formula & symmetry & case & method & remark & result \\
\hline
Hf$_2$SSe$_3$ & P2/m & sheet, 2 monolayers & rVV10 & - & conduction-band effective mass 0.36 m0 \\
MgHg4Te5 & R3m & - & r2SCAN & - & formation energy per atom -0.4 eV atom⁻¹ \\
(110) W$_2$NbGe$_2$Si$_4$ surface & I4mm & d$_{slab}$ = 9.2 Å & PBEsol & - & surface energy γ 2.3 J/m² \\
Sn$_4$Au$_3$Ba$_2$Ge & P$\bar{4}$m2 & neutral Ba monovacancy, vs. pure elements, 30 atoms/cell & LDA & doubtful: it includes the strain energy of another functional's geometry & ΔE$_f$ 3.8 eV \\
SnCdAg$_2$S$_4$ & Pm & neutral Ag monovacancy (site 1 of 2), 32 atoms/cell & HSE06 & - & computed width of the largest electronic gap close to E$_F$ 0.563 eV; computed ε(lowest unoccupied) − ε(highest occupied) 0.000 eV \\
La2Ru2Ir2As3P & C2 & - & PBEsol & - & volume 18 Å³ per atom \\
TlMnSbI6 & P312 & (11-20) surface, 11.3 Å film & HSE06 & - & E$_{vac}$ − E$_{CBM}$ 3.8 eV \\
Zn$_4$Pt$_4$Sr$_3$ & Immm & neutral Zn-on-Pt antisite (3-fold site), 33 atoms/cell & HSE06 & - & density of states N(E) averaged over approximately E$_F$ ± 0.4 eV 0.303 states/eV per atom \\